{"formula": "Co interstitial in a-Zn2SiO4", "case": "ensemble mean over amorphous models, lowest-energy site in each", "xc": "PBEsol on r²SCAN geometries", "remark": "not checked against measurements; a learned potential made the glass", "transition level above valence band (+3/+2) [eV]": 0.19}
{"formula": "cubic Sc2O3", "case": "Co atom occupying a Sc lattice site, Wyckoff 8a site, 6-fold coordinated by O, mean neighbour distance 2.12 Å", "xc": "HSE06", "remark": "less sure for a partly filled d or f shell; the host's gap may be too narrow; this method missed its lab check", "transition level above valence band (+1/0) [eV]": 1.04, "transition level below conduction band (+1/0) [eV]": 4.67, "transition level above valence band (0/-1) [eV]": 2.14, "transition level below conduction band (0/-1) [eV]": 3.57}
{"formula": "ordered Ga0.875Al0.125As", "sg": "No. 216", "case": "Be atom occupying a Ga lattice site, atomically ordered alloy, substitution at the 4a Wyckoff site, 4 neighbouring As atoms, average site–As distance 2.46 Å", "xc": "DD-RSH-CAM + a hydrogenic model with r²SCAN's band mass", "remark": "spin-orbit coupling matters here, and is left out; this method missed its lab check", "transition level above valence band (0/-1) [eV]": 0.04, "transition level below conduction band (0/-1) [eV]": 1.67}
{"formula": "wurtzite AlN", "sg": "No. 186", "case": "complex of a Zn atom occupying an Al lattice site and an Al vacancy, total magnetization (μB): 3 for q = -1, 2 for q = -2", "xc": "HISS", "remark": "the spin is unsure; the pair isn't bound at some charges; this method missed its lab check", "transition level above valence band (-1/-2) [eV]": 2.76, "transition level below conduction band (-1/-2) [eV]": 3.86}
{"formula": "sinoite (Si2N2O)", "case": "complex of an Al atom occupying a Si lattice site and a B atom occupying a Si lattice site, lowest-energy structure taken separately for each charge", "xc": "r2SCAN", "remark": "its two charges lie on unlike sites or axes; one charge would lose its carrier to a band; not checked against measurements", "transition level above valence band (+1/0) [eV]": -0.23, "pressure coefficient of the transition level's height above the valence band (+1/0) [meV/GPa]": 15, "pressure coefficient of the transition level's depth below the conduction band (+1/0) [meV/GPa]": 51}
{"formula": "ordered Ga0.125Al0.875N", "sg": "No. 8", "case": "Li interstitial, ordered alloy", "xc": "r²SCAN with HSE06 band edges + a hydrogenic model with r²SCAN's band mass", "remark": "a lower state may be missing; the host's gap may be too narrow", "transition level above valence band (+1/0) [eV]": 5.17, "transition level below conduction band (+1/0) [eV]": 0.06}
{"formula": "Dy2O3", "sg": "Ia-3", "case": "Re on Dy's site, on the 8a site with 6 O neighbours at a mean 2.28 Å", "xc": "r²SCAN with HSE06 band edges", "remark": "spin-orbit coupling matters here, and is left out; less sure for a partly filled d or f shell; the host's gap may be too narrow", "transition level above valence band (+3/+2) [eV]": 1.85, "transition level below conduction band (+3/+2) [eV]": 3.60, "transition level above valence band (+2/+1) [eV]": 2.34, "transition level below conduction band (+2/+1) [eV]": 3.11, "transition level above valence band (+1/0) [eV]": 4.40, "transition level below conduction band (+1/0) [eV]": 1.05}
{"formula": "Ge-I", "case": "In-vacancy complex, total magnetization (μB): 0 for q = -1, 1 for q = -2", "xc": "HSE06", "remark": "it has rearranged away from the named sites; the spin is unsure; depends on the cell's size", "transition level above valence band (-1/-2) [eV]": 0.40, "transition level below conduction band (-1/-2) [eV]": 0.40}